DFT results

| formula | space group | case | theory | result |
|---|---|---|---|---|
| MnAu7In2Sb2 | I4/mmm, tetragonal | - | DFT-r2SCAN | shortest Au–In bond length 2.68 angstrom; shortest Au–Sb bond length 2.74 angstrom; shortest Mn–Au bond length 2.84 angstrom |
| CaCu2GaF8 | C2/m | - | DFT-r2SCAN | fractional change in magnetic moment per fractional change in volume -0.02; bulk modulus −V(∂P/∂V) 71.0 GPa |
| MnNiPd14 | P4/mmm, tetragonal | - | DFT-r2SCAN | atomic volume 14.7 A^3/atom |
| RbPu2O7 | Imma, orthorhombic | - | DFT-r2SCAN | magnetization 0.21 T |
| GeAs2Se4 | R-3m, rhombohedral | - | r2SCAN+rVV10 | Bader partial charge averaged over Ge sites 0.73 e; Bader partial charge averaged over As sites 0.60 e; Bader partial charge averaged over Se sites -0.48 e |
| MnGaF5·2H2O | Imma | - | r2SCAN+U | unsigned quadrupole coupling constant (QCC) of Ga 18.5 MHz; highest-frequency Ga NQR line 9.29 MHz; oxygen electric field gradient (Vzz) -15.8 ×10²¹ V/m²; electric field gradient asymmetry η at the oxygen nucleus 0.61; unsigned quadrupole coupling constant (QCC) of O 9.79 MHz; highest-frequency O NQR line 2.76 MHz |
| NH4CuPO4·H2O | Pmn21 | - | r2SCAN+U+rVV10 | shortest H–O bond length 0.98 angstrom; shortest N–H bond length 1.03 angstrom; shortest P–O bond length 1.53 angstrom; shortest Cu–O bond length 1.93 angstrom |
| Ni2RhZn | Cmmm, orthorhombic | - | DFT-r2SCAN | nickel electric field gradient (Vzz) -1.82 ×10²¹ V/m²; electric field gradient asymmetry η at the nickel nucleus 0.03; unsigned quadrupole coupling constant (QCC) of Ni 7.15 MHz; highest-frequency Ni NQR line 3.57 MHz; rhodium electric field gradient (Vzz) 3.36 ×10²¹ V/m²; electric field gradient asymmetry η at the rhodium nucleus 0.72 |
| NiRhIr6 | P4/mmm, tetragonal | - | DFT-r2SCAN | largest local spin moment inside an integration sphere 0.87 μB |
| AuAlSe2 | I-42m | - | r2SCAN+rVV10 | hole effective mass mh* in the (001) plane 2.6 m0; hole effective mass along [001] 0.24 m0 |
| NbIr3 | P63/mmc, hexagonal | - | DFT-r2SCAN | Bader partial charge averaged over Nb sites 1.65 e; Bader partial charge averaged over Ir sites -0.55 e |
| Mg4Te3Se | R3m | - | r2SCAN+rVV10 | hole effective mass mh* in the (001) plane 0.91 m0; hole effective mass along [001] 30 m0 |
| Pu2SeS2 | Immm, orthorhombic | - | r2SCAN+rVV10 | ΔHf -1.98 eV per atom |
| Li2UPuF8 | I-4, tetragonal | - | r2SCAN+U | magnetization 0.14 T |
| Cs2AgYCl6 | Fm-3m | - | r2SCAN+rVV10 | atomic volume 30.0 A^3/atom |
| Pr2Fe2O3S2 | I4/mmm, tetragonal | - | r2SCAN shifted to the HSE06 gap | zero-frequency electronic refractive index 2.29; ε∞ 5.23; real part of the complex refractive index at 589 nm 2.37; double refraction at long wavelengths 0.182; birefringence at a wavelength of 589 nm 0.230; Abbe number 19 |
| La2AgIn3 | P3m1, trigonal | - | DFT-r2SCAN | G 35.4 GPa; E 88.2 GPa; transverse contraction ratio 0.25; volumetric mass density 7.25 g/cc; bulk modulus −V(∂P/∂V) 56.4 GPa; AU 0.37 |
| Ag5Au2Bi | Immm, orthorhombic | - | DFT-r2SCAN | average interband dielectric loss factor ε″ over the 800–2500 nm band 44 |
| K2Cd2TeSe2 | C2/m | - | r2SCAN+rVV10 | electron density-of-states effective mass 0.23 m0; conduction band effective density of states Nc at 300 K 2.7e+18 per cm³; energy separation to the next conduction band 1.61 eV; effective mass of a hole (m*h) 0.82 m0; hole density-of-states effective mass 2.4 m0; valence band effective density of states Nv at 300 K 9.3e+19 per cm³ |
| Rb2RuCl2F4 | C2/m | - | r2SCAN+rVV10 shifted to the HSE06 gap | calculated excess of the optical onset over the energy gap 0.08 eV; threshold energy for direct absorption of 10 per micrometer 4.41 eV; direct optical absorption coefficient α at λ = 589 nm 0.00 per μm; η_max of an ideal 0.5 μm thick solar cell (direct transitions only) 6.1 % |
| V8W3Al | R3m, rhombohedral | - | DFT-r2SCAN | bulk modulus B0 217 GPa |
| C14H30N8O4Pt | P-1 | - | r2SCAN+rVV10 | 2p orbital population per N atom (occupied states) 3.6; normalized first moment of the occupied N 2p projected density of states about the VBM -5.49 eV; 1s orbital population per H atom (occupied states) 0.6; normalized first moment of the occupied H 1s projected density of states about the VBM -6.26 eV |
| Pd3Ge4 | R-3m, rhombohedral | - | DFT-r2SCAN | 4d orbital population per Pd atom (occupied states) 9.2; normalized first moment of the occupied Pd 4d projected density of states about EF -3.96 eV; 4s orbital population per Ge atom (occupied states) 1.5; normalized first moment of the occupied Ge 4s projected density of states about EF -8.60 eV; 4p orbital population per Ge atom (occupied states) 2.5; normalized first moment of the occupied Ge 4p projected density of states about EF -3.69 eV |
| Y3Mg | Immm, orthorhombic | - | DFT-r2SCAN | R(450 nm) 57 %; R(550 nm) 58 %; R(633 nm) 56 %; R(650 nm) 55 % |
| LaAu4In5 | C2/m, monoclinic | - | DFT-r2SCAN | density of electronic states at εF 0.44 per eV per atom |
| La3PtZn3 | Imm2 | - | DFT-r2SCAN | resistivity–mean free path product along the worst axis 29.3 ×10⁻¹⁶ Ω m² |
| MgIr2B2 | I4/mmm | 193Ir Mössbauer spectrum | DFT-r2SCAN | Ir Mössbauer isomer shift with respect to iridium metal 0.42 mm/s |
| Hf4GaGeC2 | P-6m2, hexagonal | - | DFT-r2SCAN | calculated band gap 0.00 eV |
| Rb3La2InS6 | C2/m, monoclinic | - | r2SCAN+rVV10 | effective hole mass along a direction 4° from the a axis 2.2 m0; b-axis hole effective mass 2.4 m0; mh* (4° from c*) 5.3 m0 |
| Y6Ag5Zn | Cmmm, orthorhombic | - | DFT-r2SCAN | Im ε_inter at ħω = 0.5 eV 64; Im ε_inter at ħω = 0.75 eV 51; Im ε_inter at ħω = 1 eV 25; Im ε_inter at ħω = 1.25 eV 12; Im ε_inter at ħω = 1.5 eV 8.4; Im ε_inter at ħω = 2 eV 7.7 |
| Zr6TiPd | I4/mmm, tetragonal | - | DFT-r2SCAN | atomic volume 21.3 A^3/atom |
| KBaVS4 | P21/m, monoclinic | - | r2SCAN+rVV10 | calculated band gap 1.75 eV |